First-principles data

compound	space group	method	calculated E_gap [eV]
RbKCd2Cl4Br2	I4/mmm	DFT (LDA)	1.11